bare Co(0001), surface Co atom (bonded to 9 Co, and to C of the adsorbate; 0.1 Å above the adsorbate-free surface's top heavy atom; one of 3 alike) beside the adsorbed product of the step Mo(CO)6 → Mo(CO)5* + CO*, coverage 1.19 per nm² / RPBE ΔSCF on r2SCAN+rVV10 geometries (remark: its lab check passed, but had no case like this; the product may have lower forms; about the mean of a spin-split line) / Co 2p3/2 relative binding energy (substrate line set to zero) -0.15 eV